[r²SCAN] B2 Be1 N4 Si1 (I4̄), temperature: 300: phonon thermal conductivity κ_ph in the direction where it is highest, from the Boltzmann equation with r2SCAN at 300 K = 261.28 W/m·K, direction-averaged phonon thermal conductivity of the isotopically pure crystal at 300 K from the Boltzmann transport equation with r2SCAN = 285.18 W/m·K, relative weight of four-phonon processes in the scattering of heat-conducting phonons at 300 K (r2SCAN Boltzmann transport) = 1.1 %, mean free path above which phonons carry half of the heat at 300 K (Boltzmann transport, r²SCAN) = 255.6 nm, phononic thermal conductivity κ_ph parallel to the crystallographic a axis at 300 K from the BTE at the r2SCAN level = 261.28 W/m·K, κ_ph(300 K) parallel to b from the Peierls–Boltzmann equation at the r²SCAN level = 261.28 W/m·K